formula	space group	system	theory	remark	result
CoZr4N5	I4/m	nonmagnetic calculation	DFT (LDA)	-	average DOS within approximately ±0.4 eV of the Fermi level 0.622 states/eV per atom
Hf6Ga2C	P4/mmm	on the lattice of Ti6Ga2C	DFT-r2SCAN	-	average DOS within approximately ±0.2 eV of the Fermi level 0.569 states/eV per atom; G_Hill 120.0 GPa; Hill-averaged Young's modulus 312.4 GPa; c11 467.6 GPa; c12 168.4 GPa; c13 192.9 GPa
Ce2N2Cl5	Cmmm	P = 1 GPa	DFT-r2SCAN	doubtful	average DOS within approximately ±0.2 eV of the Fermi level 1.084 states/eV per atom
YF3	P63/mmc	on the lattice of PuF3	PBE0-1/3	-	calculated smallest direct gap 11.19 eV
ordered AlSe0.5S0.5	R3m	-	PET-OMat-S+D3(BJ) (machine-learned potential)	-	G_Hill 18.66 GPa; Hill-averaged Young's modulus 46.57 GPa; c11 98.98 GPa; c12 29.34 GPa; c13 10.05 GPa; c33 30.80 GPa
RnF3	P21/c	on the lattice of XeF3	HISS+SOC	doubtful	direction-averaged hole mass mh (harmonic mean) 7.716 m_e
SrCa3Ru2Ga2	Cm	-	DFT-r2SCAN	-	min. Ru–1NN distance 2.439 Å; longest center-to-vertex distance in the Ru coordination polyhedron 2.446 Å
Rb2CdPbTe4	I-42m	lattice parameters set to Rb2CdGeTe4 values	DFT-r2SCAN	-	G_Hill 10.93 GPa; Hill-averaged Young's modulus 27.89 GPa; c11 34.41 GPa; c12 13.13 GPa; c13 11.38 GPa
TiSnPtS6	R3	-1% biaxial strain in the (0001) plane	TASK	doubtful	direction-averaged hole mass mh (harmonic mean) 1.296 m_e
Al2Se3	I41md	-	DFT-PBEsol	-	bulk modulus B 26 GPa
Al2Co5Ni	I4/mmm	-	DFT (LDA)	-	V/N 10.6 Å3/atom
IrPt	I41/amd	-	optB88-vdW	-	average DOS within approximately ±0.2 eV of the Fermi level 1.136 states/eV per atom; Fermi velocity averaged over the Fermi surface 4.563 10⁵ m/s
NiTiO3 (nickel(II) titanate)	R32	88% unlike-species pairs, R32 ordering	DFT-HSE06	not the ground state	calculated energy gap 2.99 eV
Ta6Ni7	R-3m	-	PET-OMat-S (machine-learned potential)	-	wavenumber of the lowest-lying optical phonon at the Brillouin zone centre (negative if imaginary) 59.64 1/cm
CoNiV2Sb4	P-3m1	-	MVS	-	average DOS within approximately ±0.2 eV of the Fermi level 0.749 states/eV per atom
C16H12N8Se2	P-1	at 4.5 GPa	mBJ	-	calculated smallest direct gap 2.270 eV
B4P3Bi	I-42m	-	PET-OMAD-S (machine-learned potential)	-	formation energy from the elements -0.04 eV atom⁻¹
Ru4Co2PtNi	Amm2	-	r2SCAN+rVV10	-	magnetization M 0.73 Bohr magnetons per atom
ScZr2NbC4	P2/m	-	MS1	-	average DOS within approximately ±0.4 eV of the Fermi level 0.162 states/eV per atom
LaCuGe	P-6m2	-	SCAN	-	average DOS within approximately ±0.2 eV of the Fermi level 0.612 states/eV per atom; Fermi velocity averaged over the Fermi surface 2.536 10⁵ m/s
C4N5Te3	P-1	-	HSE06+D3(BJ)	-	calculated energy gap 0.00 eV
Ca4P2BrI	R-3m	-	DFT-PBEsol	-	formation energy from the elements -1.57 eV atom⁻¹
InZrCu4	F-43m	-	DFT-PBEsol	-	formation energy from the elements -0.16 eV atom⁻¹
CSe2 (carbon diselenide)	P42/mnm	P = 3 GPa	r2SCAN0	-	calculated energy gap 3.05 eV